r2SCAN run on Al1 La1 O6 W1 [No. 149], (112̄0) surface plane, 10.1 Å thick layer finished: surface energy γ = 1.14 J m-2
MACE-MPA-0+D3(BJ) (machine-learned potential) run on Cl2 Cu1 Li4 N1 [No. 71], (100) surface plane, 5.4 Å thick layer finished: surface energy γ = 1.05 J m-2
r2SCAN run on Al1 Co2 Zr2 [No. 71], (010) surface plane, 10.4 Å thick layer finished: surface energy γ = 2.19 J m-2
r²SCAN+SOC run on Zr2TiAu [P4/mmm], (110) surface, 8.8 Å film (remark: doubtful: it includes the strain energy of another functional's geometry) finished: surface energy γ = 1.66 J m-2
PET-MAD-S 1.6 (machine-learned potential) run on As1 Pd2 Te1 [No. 187], (112̄0) surface plane, 6.0 Å thick layer finished: surface energy γ = 0.60 J m-2
r2SCAN run on BaMgAg [Pnma], (001) surface, 9.0 Å film finished: surface energy γ = 0.54 J m-2
r2SCAN run on Au2 Sr1 Y1 Zn2 [No. 164], (112̄0) surface plane, 9.1 Å thick layer finished: surface energy γ = 1.06 J m-2
r2SCAN run on Fe1 In1 Zr2 [No. 123], (110) surface plane, 11.1 Å thick layer (remark: doubtful) finished: surface energy γ = 1.54 J m-2
HSE06 run on Hf1 N2 Zn1 [No. 122], (110) surface plane, 8.3 Å thick layer finished: surface energy γ = 1.75 J m-2
PBEsol run on hexagonal Ta₂N [No. 162], (101̄1) surface plane, 10.0 Å thick layer finished: surface energy γ = 3.17 J m-2
HSE06 run on Cs1 La1 S1 Te1 [No. 160], (112̄0) surface plane, 8.9 Å thick layer finished: surface energy γ = 0.40 J m-2
r2SCAN run on Ca1 Ge1 Pt1 [No. 14], (001) surface plane, 13.9 Å thick layer finished: surface energy γ = 1.37 J m-2
PET-OMAD-S (machine-learned potential) run on Ga2 Pt1 Y2 [No. 12], (010) surface plane, 6.4 Å thick layer finished: surface energy γ = 1.38 J m-2
MACE-MPA-0 (machine-learned potential) run on B1 Ni6 Y2 [No. 225], (111) surface plane, 13.4 Å thick layer finished: surface energy γ = 1.35 J m-2
PBEsol run on Sc2Pt2Ga [Immm], (100) surface, 6.3 Å film finished: surface energy γ = 1.68 J m-2
r²SCAN+rVV10 run on Cr5 Fe3 [No. 65], (010) surface plane, 9.9 Å thick layer (remark: doubtful: the reference from which the result counts may be unsound) finished: surface energy γ = 2.47 J m-2